We ran the Bethe-Salpeter equation (on r²SCAN's bands) on RhTa$_{9}$O$_{24}$ in #1 and found that its BSE binding energy of the lowest singlet exciton is 1.335 eV, its energy of the first non-dark singlet exciton relative to the lowest singlet is 931 meV and its singlet–triplet energy gap ΔE$_{ST}$ is 445.3 meV.
We ran r²SCAN on Au$_{3}$TiTa$_{3}$O$_{11}$ in #167 and found that its density is 10.38 g/cm³, its decomposition energy (negative if stable) is 107 meV atom⁻¹ and its cohesive energy (E$_{coh}$) is 6.16 eV atom⁻¹.
When W$_{2}$Si$_{2}$AsP$_{5}$ in #156 is calculated with HSE06, the calculated energy gap is 0.89 eV.
We ran linear response in r²SCAN on hexagonal MgB$_{2}$ (spin-orbit: if heavy) and found that its electron-phonon mass enhancement parameter λ is 0.67. When it is measured, the electron–phonon coupling constant is 0.9 (by McMillan's formula, from measured Tc and average phonon energy, mu* = 0.1 assumed).
When rutile HfO2 in P42/mnm (temperature: 300) is calculated with r²SCAN, the max. principal κ$_{L}$ (300 K, BTE, r2SCAN) is 34.47 W/(m·K), the mean κ$_{lat}$ at 300 K with no phonon–isotope scattering (r2SCAN phonon BTE) is 26.55 W/(m·K), the fractional four-phonon contribution to the inverse lifetime of heat-carrying phonons at 300 K from Boltzmann transport theory at the r2SCAN level is 5.3 %, the cutoff MFP giving half of the total lattice thermal conductivity at 300 K by the BTE with the r2SCAN meta-GGA is 54.5 nm, the κ$_{ph}$,a (300 K, r2SCAN BTE) is 22.36 W/(m·K) and the b-axis lattice thermal conductivity at 300 K from the Boltzmann transport equation with r2SCAN is 22.36 W/(m·K). As measured, HfO2 (monoclinic, P21/c) has a thermal conductivity of 1.14 W/(m K).
When the (10-11) surface of AlB2-type TaB2 in P6/mmm is calculated with r²SCAN, the E$_{vac}$ − E$_{F}$ is 4.43 eV. As measured, TaB2 (P6/mmm) has a work function of 4.09 eV (298 K).
When RhTa$_{5}$O$_{14}$ in #2 is calculated with HSE06, the calculated direct gap E$_{g}$^dir is 3.35 eV.
We ran PBEsol on the (001) surface of TiVC2 in I41/amd and found that its surface energy is 1.64 J m-2.
We ran PBEsol on the (110) facet of Zr$_{3}$NiAl$_{2}$N in #227 (no spin) and found that its surface energy is 2.22 J m-2.
We ran r²SCAN on the (10-17) surface of Nb2CH in R-3m and found that its surface energy is 2.35 J m-2.
When CuAu-I InAlAs$_{2}$ (temperature: 300) is calculated with r²SCAN+rVV10, the max. principal κ$_{L}$ (300 K, BTE, r2SCAN) is 26.98 W/(m·K), the mean κ$_{lat}$ at 300 K with no phonon–isotope scattering (r2SCAN phonon BTE) is 24.74 W/(m·K), the fractional four-phonon contribution to the inverse lifetime of heat-carrying phonons at 300 K from Boltzmann transport theory at the r2SCAN level is 13.9 %, the cutoff MFP giving half of the total lattice thermal conductivity at 300 K by the BTE with the r2SCAN meta-GGA is 200.8 nm, the κ$_{ph}$,a (300 K, r2SCAN BTE) is 26.98 W/(m·K) and the b-axis lattice thermal conductivity at 300 K from the Boltzmann transport equation with r2SCAN is 26.98 W/(m·K).
We ran HSE06 on ZrWRe$_{2}$N$_{6}$ in #40 and found that its calculated direct gap E$_{g}$^dir is 0.42 eV.
When Mg2PtAuSnSb in R3m is calculated with PBEsol, the B$_{0}$ is 88 GPa.
We ran rev-vdW-DF2 on HfGeTe$_{4}$ in #36 and found that its density is 7.17 g/cm³ and its decomposition energy (negative if stable) is -5 meV atom⁻¹. Measurements on HfGeTe4 (Cmc21) find a density of 7.35 g/cm³ (orthorhombic, 113 K, X-ray density).
When the (001) facet of MoO$_{2}$F$_{2}$ in #63 is calculated with r²SCAN, the surface energy is 0.08 J m-2.
We ran r²SCAN on RuRh$_{3}$In$_{4}$ in #229 (spin-orbit: if heavy) and found that its electrical resistivity due to phonon scattering at 300 K in the direction of highest conductivity (r²SCAN plus any spin-orbit coupling correction) is 3.81 uOhm cm, its r2SCAN electrical resistivity anisotropy ratio (max/min, including any SOC correction) is 1.00, its r2SCAN Ziman electron-phonon resistivity at 77 K, SOC-corrected where applicable is 0.62 uOhm cm, its temperature coefficient of the phonon-limited resistivity at 300 K (r2SCAN, with any spin-orbit correction) is 0.357 % per K, its Drude scattering time τ at 300 K is 70.8 fs and its r2SCAN plasma frequency is 4.26 eV.
We ran r²SCAN+rVV10 on Ga$_{3}$AsS$_{3}$ in #186 and found that its cell volume per atom is 21.8 Å^3/atom.
When Mg$_{2}$PtHg in #225 is calculated with r²SCAN, the density is 10.55 g/cm³, the decomposition energy (negative if stable) is 38 meV atom⁻¹, the cohesive energy (E$_{coh}$) is 2.93 eV atom⁻¹ and the N(E$_{F}$) is 0.29 per eV per atom.
When KAgV$_{2}$Te$_{2}$O$_{12}$ in #9 is calculated with r²SCAN+U, the density is 4.62 g/cm³ and the decomposition energy (negative if stable) is 24 meV atom⁻¹.
When GaIrSe$_{3}$ in #164 is calculated with TASK, the calculated energy gap is 0.30 eV.
When Mg3CdO4 in Pmn21 is calculated with HSE06, the cell volume per atom is 12.8 Å^3/atom.
When PdS$_{2}$ in #14 (temperature: 600, bands: hse06, carriers: electrons, doping: 19) is calculated with phonons at Γ and the response to a field (r²SCAN+rVV10), the static relative permittivity supplied to AMSET is 12.1 and the effective PO phonon energy ħω_PO is 26 meV.
When La$_{2}$(SeO$_{3}$)$_{2}$(SeO$_{4}$) in #15 is calculated with r²SCAN, the density is 5.01 g/cm³, the decomposition energy (negative if stable) is -11 meV atom⁻¹ and the cohesive energy (E$_{coh}$) is 4.86 eV atom⁻¹.
We ran HSE06 on GaAlTeO$_{6}$ in #113 and found that its cell volume per atom is 9.9 Å^3/atom.